When the (110) face of half-Heusler AuBiCa (slab thickness = 4.8 Å) is calculated with hybrid DFT (HSE06) (remark: doubtful: it includes the strain energy of another functional's geometry), the γ_surf is 0.6 J/m2.
We ran PET-MAD-S 1.6 (machine-learned potential) on V2MoSi2 [P4/mbm] and found that its average volume per atom is 13 A^3/atom.
We ran GFN1-xTB (tight binding) on S4Se4TaW3 [#8] and found that its D(E) averaged from about 0.4 eV below to about 0.4 eV above E_F is 0.355 states/eV per atom.
We ran DFT (LDA) on C replacing N (C_N) in NTiZr [#59] (1 of 8 replaced) and found that its D(E) averaged from about 0.4 eV below to about 0.4 eV above E_F is 0.707 states/eV per atom.
When Mo replacing vanadium (Mo_V) in CN2VZr2 [#156] (1 of 4 replaced) is calculated with DFT (r2SCAN), the D(E) averaged from about 0.4 eV below to about 0.4 eV above E_F is 0.413 states/eV per atom.
When the (001) face of CuMnPt3 [#63] (slab thickness = 5.8 Å) is calculated with DFT (r2SCAN) (remark: not the ground state), the D(E) averaged from about 0.2 eV below to about 0.2 eV above E_F is 0.728 states/eV per atom, the spin polarization P close to the Fermi level is 10.41 % and the maximum local spin moment is 4.358 μ_B.
When gillardite (Cl2Cu3H6NiO6) is calculated with hybrid DFT (HSE06), the theoretical largest eigenvalue gap in the neighborhood of the Fermi level is 3.411 eV, the theoretical highest occupied to lowest unoccupied eigenvalue gap is 3.411 eV and the maximum local spin moment is 1.750 μ_B.
When the (010) face of Cd2HgMg2S5 [#8] (slab thickness = 4.1 Å) is calculated with hybrid DFT (HSE06), the theoretical min. direct gap is 3.368 eV.